First-principles data

one K atom on free-standing monolayer 1T-ZrS2 with two S vacancies, one in each face and as close as they can be | RPBE on r²SCAN+rVV10 geometries (remark: the same calculation in r2SCAN+rVV10 missed its lab check; includes a lasting relaxation of the sheet; the empty opening is metastable) | binding energy (at its deepest site, against the free atom, positive if bound) 2.59 eV | energy relative to the free atom (at the transition state for passing through) -0.02 eV | energy relative to an adatom on the pristine sheet (at its deepest site) -0.05 eV | energy relative to an adatom on the pristine sheet (at the transition state for passing through) 2.53 eV
one Sb atom on suspended graphene bearing a triple-vacancy defect | HSE06+rVV10 on r²SCAN+rVV10 geometries (remark: the same calculation in r2SCAN+rVV10 missed its lab check) | binding energy (at its deepest site, against the free atom, positive if bound) 5.45 eV | energy relative to the free atom (at the transition state for passing through) -3.84 eV | energy relative to an adatom on the pristine sheet (at its deepest site) -5.26 eV | energy relative to an adatom on the pristine sheet (at the transition state for passing through) -3.65 eV
Cu [Fm-3m], Mg-S pair (Mg on Cu's site and S on Cu's site), 108-site supercell | PBEsol on rescaled r²SCAN geometries (remark: the same calculation in r2SCAN missed its lab check on indium's pairs in Cu and Ag) | binding energy (of the most stable configuration found, positive if they attract) 0.169 eV
single Rh adatom on suspended graphene with a six-atom vacancy formed by removing one hexagonal ring | HSE06+rVV10 on r²SCAN+rVV10 geometries (remark: the same calculation in r2SCAN+rVV10 missed its lab check) | binding energy (at its deepest site, against the free atom, positive if bound) 6.98 eV | energy relative to an adatom on the pristine sheet (at its deepest site) -5.71 eV
one palladium atom on an unsupported, defect-free monolayer of 1T-HfSe2 | r²SCAN+rVV10 (remark: this method missed its lab check) | binding energy (at its deepest site, against the free atom, positive if bound) 3.61 eV | energy relative to bulk Pd (at its deepest site) 0.83 eV
single Fe atom on freestanding 1H-WSe2 monolayer with two adjacent Se column vacancies (four Se atoms missing) | rev-vdW-DF2 on r²SCAN+rVV10 geometries (remark: the same calculation in r2SCAN+rVV10 missed its lab check) | binding energy (at its deepest site, against the free atom, positive if bound) 4.09 eV | energy relative to the free atom (at the transition state for passing through) -3.43 eV | energy relative to an adatom on the pristine sheet (at its deepest site) -2.55 eV | energy relative to an adatom on the pristine sheet (at the transition state for passing through) -1.90 eV
one Rh atom on free-standing monolayer 1H-WS2 with two neighbouring empty S columns | rev-vdW-DF2 on r²SCAN+rVV10 geometries (remark: the same calculation in r2SCAN+rVV10 missed its lab check) | binding energy (at its deepest site, against the free atom, positive if bound) 5.13 eV | energy relative to the free atom (at the transition state for passing through) -3.07 eV | energy relative to an adatom on the pristine sheet (at its deepest site) -2.14 eV | energy relative to an adatom on the pristine sheet (at the transition state for passing through) -0.08 eV
W adatom on a free-standing 1T-HfS2 monolayer containing a single top-layer S vacancy | r²SCAN+rVV10 (remark: this method missed its lab check) | binding energy (at its deepest site, against the free atom, positive if bound) 4.78 eV | energy relative to the free atom (at the transition state for passing through) -2.48 eV | energy relative to bulk W (at its deepest site) 3.58 eV | energy relative to bulk W (at the transition state for passing through) 5.87 eV | energy relative to an adatom on the pristine sheet (at its deepest site) -0.46 eV | energy relative to an adatom on the pristine sheet (at the transition state for passing through) 1.84 eV
single Cu atom adsorbed on a free-standing 1H-MoS2 monolayer containing one substitutional Nb at one Mo site | r²SCAN+rVV10 (remark: this method missed its lab check) | binding energy (at its deepest site, against the free atom, positive if bound) 3.53 eV | energy relative to the free atom (at the transition state for passing through) 1.28 eV | energy relative to bulk Cu (at its deepest site) 0.61 eV | energy relative to bulk Cu (at the transition state for passing through) 5.42 eV | energy relative to an adatom on the pristine sheet (at its deepest site) -1.75 eV | energy relative to an adatom on the pristine sheet (at the transition state for passing through) 3.06 eV
single Cu adatom on freestanding graphene with one C vacancy, lattice expanded 6% in both in-plane directions | RPBE on r²SCAN+rVV10 geometries (remark: the same calculation in r2SCAN+rVV10 missed its lab check) | binding energy (at its deepest site, against the free atom, positive if bound) 4.44 eV | energy relative to the free atom (at the transition state for passing through) -4.14 eV | energy relative to an adatom on the pristine sheet (at its deepest site) -4.29 eV | energy relative to an adatom on the pristine sheet (at the transition state for passing through) -3.99 eV
one Zr atom on free-standing monolayer h-BN with a 21.8° tilt boundary of pentagons and heptagons, with B-B bonds | HSE06+rVV10 on r²SCAN+rVV10 geometries (remark: the same calculation in r2SCAN+rVV10 missed its lab check) | binding energy (at its deepest site, against the free atom, positive if bound) 2.15 eV | energy relative to the free atom (at the transition state for passing through) 1.33 eV | energy relative to an adatom on the pristine sheet (at its deepest site) -1.04 eV | energy relative to an adatom on the pristine sheet (at the transition state for passing through) 2.44 eV
Pd adatom on free-standing graphene with a tetravacancy (one C and its three nearest neighbours removed) | rev-vdW-DF2 on r²SCAN+rVV10 geometries (remark: the same calculation in r2SCAN+rVV10 missed its lab check) | binding energy (at its deepest site, against the free atom, positive if bound) 3.30 eV | energy relative to an adatom on the pristine sheet (at its deepest site) -1.99 eV